gaseous SiF2(NEtMe), name: (ethylmethylamido)difluorosilicon by binary-encounter-Bethe (BEB) theory on G0W0 levels//ωB97X-D3(BJ) (remark: not checked against measurements) -> energy of the electron-impact ionisation cross-section maximum 84 eV
gaseous Se(SiMe3)2, name: bis(trimethylsilyl)selenium by binary-encounter-Bethe (BEB) theory on G0W0 levels//ωB97X-D3(BJ) (remark: not checked against measurements) -> energy of the electron-impact ionisation cross-section maximum 65 eV
gaseous ZnCpEt, name: (cyclopentadienyl)(ethyl)zinc by binary-encounter-Bethe (BEB) theory on G0W0 levels//ωB97X-D3(BJ) (remark: not checked against measurements) -> energy of the electron-impact ionisation cross-section maximum 76 eV
gaseous SnMe2Et, name: ethyldimethyltin by binary-encounter-Bethe (BEB) theory on G0W0 levels//ωB97X-D3(BJ) (remark: not checked against measurements) -> energy of the electron-impact ionisation cross-section maximum 64 eV
gaseous MgCl(NHtBu), name: (tert-butylamido)chloromagnesium by binary-encounter-Bethe (BEB) theory on G0W0 levels//ωB97X-D3(BJ) (remark: not checked against measurements) -> energy of the electron-impact ionisation cross-section maximum 70 eV
gaseous Sn(OH)(OiPr), name: hydroxo(isopropoxo)tin by binary-encounter-Bethe (BEB) theory on G0W0 levels//ωB97X-D3(BJ) (remark: not checked against measurements) -> energy of the electron-impact ionisation cross-section maximum 75 eV
gaseous GeFI, name: fluoroiodogermylene by binary-encounter-Bethe (BEB) theory on G0W0 levels//ωB97X-D3(BJ) (remark: not checked against measurements) -> energy of the electron-impact ionisation cross-section maximum 62 eV
gaseous InF3(SMe2), name: (dimethyl sulfide)trifluoroindium by binary-encounter-Bethe (BEB) theory on G0W0 levels//ωB97X-D3(BJ) (remark: not checked against measurements) -> energy of the electron-impact ionisation cross-section maximum 92 eV
gaseous InF3(py), name: trifluoro(pyridine)indium by binary-encounter-Bethe (BEB) theory on G0W0 levels//ωB97X-D3(BJ) (remark: not checked against measurements) -> energy of the electron-impact ionisation cross-section maximum 94 eV
gaseous MgCp(NHMe), name: (cyclopentadienyl)(methylamido)magnesium by binary-encounter-Bethe (BEB) theory on G0W0 levels//ωB97X-D3(BJ) (remark: not checked against measurements) -> energy of the electron-impact ionisation cross-section maximum 69 eV
gaseous MgH(OMe), name: hydrido(methoxo)magnesium by binary-encounter-Bethe (BEB) theory on G0W0 levels//ωB97X-D3(BJ) (remark: not checked against measurements) -> energy of the electron-impact ionisation cross-section maximum 68 eV
gaseous Ga(vinyl)2, name: divinylgallium by binary-encounter-Bethe (BEB) theory on G0W0 levels//ωB97X-D3(BJ) (remark: not checked against measurements) -> energy of the electron-impact ionisation cross-section maximum 70 eV